Relaxed structures from a DFT study of an adlayer of Al(CH3) on Al/Cu-terminated θ-CuAl2(101)

They can include metastable forms and reference structures, such as a clean host or a free molecule. Learned potentials proposed many of the starting structures, and made any amorphous part.

A slab (64 Al, 16 C, 24 Cu and 48 H atoms), relaxed in rev-vdW-DF2 with the first 30 atoms held:
152
Lattice="12.0884 0 0 -3.0221 11.6434 0 0 0 25" pbc="T T F"
Al 3.979 2.763 6
Al 10.023 2.763 6
Al 0.957 6.644 6
Al 7.001 6.644 6
Al -2.065 10.525 6
Al 3.979 10.525 6
Cu 0 1.254 6.348
Cu 6.044 1.254 6.348
Cu 3.022 5.135 6.348
Cu 9.066 5.135 6.348
Cu 0 9.016 6.348
Cu 6.044 9.016 6.348
Al 0.957 3.626 6.696
Al 7.001 3.626 6.696
Al 3.979 7.507 6.696
Al 10.023 7.507 6.696
Al 0.957 11.388 6.696
Al 7.001 11.388 6.696
Al 2.065 1.235 7.896
Al 8.11 1.235 7.896
Al -0.957 5.116 7.896
Al 5.088 5.116 7.896
Al 2.065 8.997 7.896
Al 8.11 8.997 7.896
Cu 3.022 3.607 8.244
Cu 9.066 3.607 8.244
Cu 0 7.488 8.244
Cu 6.044 7.488 8.244
Cu 3.022 11.369 8.244
Cu 9.066 11.369 8.244
Al 2.086 6.007 8.546
Al 5.088 2.102 8.564
Al 11.107 2.057 8.568
Al 8.105 5.993 8.594
Al -1.007 9.842 8.589
Al 5.017 9.824 8.591
Al 0.958 3.559 9.69
Al 6.961 3.623 9.736
Al 6.983 11.313 9.735
Al 0.942 11.352 9.74
Al 10.021 7.505 9.835
Al 4.037 7.494 9.945
Cu 3.048 2.049 10.114
Cu 9.045 2.049 10.099
Cu -0.03 5.946 10.083
Cu 6.045 5.967 10.242
Cu 2.969 9.767 10.251
Cu 9.07 9.825 10.277
Al 6.984 0.494 10.39
Al 4.088 4.382 10.438
Al 10.009 4.44 10.433
Al 0.997 0.53 10.491
Al 0.859 8.346 10.505
Al 6.993 8.362 10.497
Al 2.14 5.955 11.324
Al 11.126 2.067 11.612
Al 5.015 2.083 11.739
Al 8.087 5.915 11.691
Cu 0.058 4.325 11.938
Al 4.948 9.816 11.881
Cu 8.951 0.498 12.006
Al -1.058 9.905 11.973
Cu 2.978 0.626 12.132
Al 7.902 2.798 12.175
Cu 6.002 4.345 12.19
Al 2.241 3.077 12.277
Al -0.884 6.688 12.338
Cu 9.118 8.194 12.269
Al 1.657 10.415 12.25
Al 7.99 10.896 12.303
Cu 3.034 8.084 12.353
Al 5.184 6.624 12.767
Al 6.779 0.459 13.139
Al 9.998 4.31 13.175
Al 0.865 0.852 13.434
Al 6.922 8.599 13.364
Al 0.82 8.133 13.683
Al 1.309 5.22 13.788
Al 4.094 4.231 13.877
Al 9.73 1.706 13.965
Al 4.27 0.592 14.235
Al 7.376 4.635 14.227
Al 3.305 9.689 14.21
Al 9.481 9.814 14.189
Al 9.104 6.687 14.292
Al 3.253 6.754 14.641
H 6.077 2.422 14.914
H 6.202 10.163 14.865
C 6.13 1.335 15.005
H 7.21 1.108 15.104
C 0.68 1.887 15.148
H -0.089 2.673 15.072
H 1.637 2.402 15.316
Al 6.397 7.01 15.319
C 6.373 9.187 15.356
C 0.405 8.551 15.582
H -0.887 6.188 15.746
H -0.657 8.804 15.663
H 5.411 8.98 15.848
H -0.675 11.501 15.817
C 9.72 1.206 15.89
C 4.085 3.839 15.864
C 3.318 0.341 15.95
H 10.394 0.348 16.015
H 5.771 1.04 16.003
H 0.468 1.282 16.041
C 10.152 6.392 16.005
H 0.971 9.371 16.032
C 7.507 3.952 16.114
H 7.109 9.357 16.147
H 4.546 2.902 16.19
H 8.138 3.058 16.158
H 3.028 3.809 16.178
H 0.56 7.654 16.193
C 9.38 9.915 16.192
C 3.474 10.111 16.168
H 8.744 0.912 16.301
H 4.28 10.844 16.318
H 3.136 1.318 16.419
H 4.56 4.647 16.438
H 9.702 5.488 16.443
H 10.111 2.027 16.51
H 8.698 10.724 16.489
H 6.54 3.711 16.57
C 3.082 6.863 16.641
H 9.014 8.983 16.645
H 2.55 10.543 16.57
H 7.976 4.719 16.741
H 10.1 7.236 16.707
H -1.736 10.135 16.651
H 0.872 11.384 16.669
H 0.715 4.698 16.837
H 3.706 9.234 16.782
H 2.617 5.917 16.953
H 2.428 7.679 16.96
H 4.034 6.955 17.177
C 6.499 6.854 17.302
H 7.564 6.917 17.582
H -0.082 3.384 17.722
H 6.113 5.91 17.709
C 0.342 4.395 17.832
H 5.978 7.688 17.795
H 1.231 4.306 18.482
Al -0.958 5.688 18.57
H 0.511 7.86 18.564
H 9.065 4.1 18.817
H -1.176 8.256 18.964
C -0.383 7.501 19.095
C 9.456 4.988 19.338
H 8.644 5.729 19.396
H -0.137 7.497 20.172
H 9.662 4.673 20.378

A slab (64 Al, 16 C, 24 Cu and 48 H atoms), relaxed in rev-vdW-DF2 with the first 30 atoms held:
152
Lattice="12.0884 0 0 -3.0221 11.6434 0 0 0 25" pbc="T T F"
Al 3.979 2.763 6
Al 10.023 2.763 6
Al 0.957 6.644 6
Al 7.001 6.644 6
Al -2.065 10.525 6
Al 3.979 10.525 6
Cu 0 1.254 6.348
Cu 6.044 1.254 6.348
Cu 3.022 5.135 6.348
Cu 9.066 5.135 6.348
Cu 0 9.016 6.348
Cu 6.044 9.016 6.348
Al 0.957 3.626 6.696
Al 7.001 3.626 6.696
Al 3.979 7.507 6.696
Al 10.023 7.507 6.696
Al 0.957 11.388 6.696
Al 7.001 11.388 6.696
Al 2.065 1.235 7.896
Al 8.11 1.235 7.896
Al -0.957 5.116 7.896
Al 5.088 5.116 7.896
Al 2.065 8.997 7.896
Al 8.11 8.997 7.896
Cu 3.022 3.607 8.244
Cu 9.066 3.607 8.244
Cu 0 7.488 8.244
Cu 6.044 7.488 8.244
Cu 3.022 11.369 8.244
Cu 9.066 11.369 8.244
Al 5.097 2.096 8.577
Al 11.11 2.085 8.564
Al 8.048 5.937 8.571
Al 2.106 5.998 8.561
Al -1.002 9.842 8.593
Al 5.027 9.827 8.59
Al 0.952 3.559 9.716
Al 9.957 7.491 9.666
Al 6.974 11.348 9.717
Al 0.95 11.355 9.731
Al 6.998 3.577 9.815
Al 4.002 7.466 9.912
Cu 0.032 5.931 10.034
Cu 9.059 2.035 10.113
Cu 3.053 2.091 10.143
Cu 3 9.799 10.229
Cu 8.992 9.79 10.189
Cu 6.045 5.959 10.254
Al 0.863 0.621 10.424
Al 10.05 4.408 10.433
Al 6.936 0.532 10.491
Al 4.069 4.393 10.51
Al 0.963 8.345 10.474
Al 6.891 8.348 10.546
Al 2.063 5.887 11.564
Al 8.175 5.927 11.657
Al -1.084 9.867 11.758
Al 5.004 2.069 11.907
Al 10.975 2.064 11.873
Cu 0.028 4.381 11.939
Al 4.965 9.813 11.915
Cu 2.905 0.506 11.957
Cu 8.96 0.473 12.029
Al -1.001 6.895 12.003
Cu 6.144 4.348 12.172
Cu 2.95 8.162 12.238
Cu 8.962 8.257 12.234
Al 8.037 2.754 12.309
Al 2.141 3.155 12.322
Al 7.709 10.489 12.298
Al 1.88 10.757 12.296
Al 5.126 6.673 12.614
Al 0.738 0.641 13.139
Al 10.044 4.303 13.262
Al 6.916 0.572 13.453
Al 0.671 8.459 13.473
Al 4.281 4.207 13.784
Al 0.129 5.761 14.046
Al 7.101 7.847 13.962
Al 3.326 1.554 14.097
Al -2.533 9.774 14.143
Al 7.46 4.968 14.223
Al 2.775 6.566 14.199
Al 9.598 6.752 14.232
Al 3.411 9.603 14.16
Al 11.234 2.142 14.771
H 6.397 2.279 15.25
H 9.483 0.238 15.272
C 6.525 1.194 15.294
C 0.321 9.106 15.331
H 6.611 9.784 15.345
H -0.034 10.143 15.326
H 5.607 0.753 15.7
H 8.31 3.118 15.736
C 10.016 1.008 15.847
H 1.12 3.726 15.784
C 4.511 4.143 15.778
C 6.676 8.776 15.791
H -0.412 8.482 15.86
H 1.241 9.089 15.927
H 7.34 0.975 15.995
C 3.146 1.147 16.026
C 7.914 4.109 15.989
C 0.19 3.232 16.106
H 5.128 3.307 16.126
H 4.977 5.072 16.127
H 5.665 8.471 16.084
C 3.597 9.856 16.125
C -2.548 10.194 16.083
C 2.706 6.667 16.194
H 3.495 0.131 16.26
H 2.093 1.218 16.332
H 3.532 4.057 16.271
H 4.492 10.459 16.332
H -1.828 11.002 16.266
H 9.276 1.618 16.384
H 8.553 10.566 16.373
H -0.488 3.988 16.539
H 8.743 4.623 16.506
H 2.336 5.694 16.546
Al 7.838 6.954 16.504
H 1.995 7.424 16.544
H 2.733 10.416 16.509
H 10.623 0.524 16.628
H 3.719 1.847 16.645
H 7.086 3.978 16.694
H 3.678 6.844 16.672
H 3.671 8.921 16.689
H 7.231 8.999 16.727
H -2.275 9.355 16.73
H 0.456 2.478 16.876
H -1.604 7.237 17.066
H 5.393 6.427 17.49
C 9.52 7.074 17.564
C 6.439 6.471 17.811
H 9.589 6.112 18.102
H 6.678 5.525 18.319
H 9.397 7.855 18.335
H 0.205 5.983 18.372
H 9.697 3.646 18.471
H 6.505 7.27 18.573
H 10.12 1.963 18.847
H 1.182 1.044 18.967
H 2.483 2.26 18.967
Al 0.162 3.457 19.021
H 1.805 5.483 18.97
C 10.33 3.011 19.112
C 0.721 5.344 19.107
C 1.481 2.029 19.363
H 9.965 3.155 20.145
H 0.468 5.755 20.101
H 1.597 1.9 20.454

A slab (48 Al and 24 Cu atoms), relaxed in rev-vdW-DF2 with the first 30 atoms held:
72
Lattice="12.0884 0 0 -3.0221 11.6434 0 0 0 25" pbc="T T F"
Al 3.979 2.763 6
Al 10.023 2.763 6
Al 0.957 6.644 6
Al 7.001 6.644 6
Al -2.065 10.525 6
Al 3.979 10.525 6
Cu 0 1.254 6.348
Cu 6.044 1.254 6.348
Cu 3.022 5.135 6.348
Cu 9.066 5.135 6.348
Cu 0 9.016 6.348
Cu 6.044 9.016 6.348
Al 0.957 3.626 6.696
Al 7.001 3.626 6.696
Al 3.979 7.507 6.696
Al 10.023 7.507 6.696
Al 0.957 11.388 6.696
Al 7.001 11.388 6.696
Al 2.065 1.235 7.896
Al 8.11 1.235 7.896
Al -0.957 5.116 7.896
Al 5.088 5.116 7.896
Al 2.065 8.997 7.896
Al 8.11 8.997 7.896
Cu 3.022 3.607 8.244
Cu 9.066 3.607 8.244
Cu 0 7.488 8.244
Cu 6.044 7.488 8.244
Cu 3.022 11.369 8.244
Cu 9.066 11.369 8.244
Al 5.072 2.083 8.592
Al 11.114 2.082 8.591
Al 2.049 5.964 8.592
Al 8.093 5.965 8.591
Al -0.973 9.844 8.591
Al 5.072 9.845 8.591
Al 0.965 3.565 9.755
Al 7.011 3.566 9.755
Al 3.988 7.446 9.755
Al 10.034 7.446 9.757
Al 0.967 11.327 9.757
Al 7.012 11.328 9.757
Cu 3.009 2.042 10.147
Cu 9.053 2.043 10.15
Cu -0.012 5.923 10.148
Cu 6.031 5.925 10.149
Cu 3.01 9.804 10.149
Cu 9.054 9.805 10.148
Al 0.966 0.494 10.506
Al 7.01 0.493 10.507
Al 3.988 4.376 10.506
Al 10.034 4.373 10.507
Al 0.966 8.254 10.507
Al 7.011 8.256 10.507
Al 5.047 1.998 11.65
Al 11.092 1.996 11.65
Al 8.071 5.876 11.648
Al -0.997 9.758 11.649
Al 5.048 9.756 11.65
Al 2.025 5.875 11.652
Cu 3.047 0.426 12.031
Cu 9.09 0.425 12.032
Cu 0.024 4.307 12.033
Cu 6.07 4.308 12.03
Cu 3.045 8.187 12.033
Cu 9.091 8.187 12.032
Al 1.672 2.525 12.343
Al 7.713 2.523 12.345
Al -1.353 6.402 12.345
Al 4.693 6.406 12.344
Al 1.665 10.281 12.344
Al 7.712 10.284 12.345
